NbMoAl6 [Cmmm] by r2SCAN → bulk modulus K 144 GPa
Li8Ca2Cu19 [P-3m1] by r2SCAN+rVV10 → net magnetization 0.00 μB/atom